r2SCAN meta-GGA run on tetragonal Mg5GaSn [P4/mmm] finished: unscreened plasma energy of free electrons = 4.73 eV, least unscreened plasma energy over polarisations = 4.60 eV, lowest plasmon = 12.19 eV, sunlight absorbed by an opaque piece = 36 %, daylight through a 10 nm film = 8 %, width of hyperbolic range = 0.00 eV
r2SCAN meta-GGA run on monoclinic La2PtZn [P21/m] finished: unscreened plasma energy of free electrons = 3.36 eV, least unscreened plasma energy over polarisations = 3.19 eV, lowest plasmon = 12.01 eV, plasmonic quality −ε1/ε2 at 633 nm = 0.73, sunlight absorbed by an opaque piece = 38 %, daylight through a 10 nm film = 41 %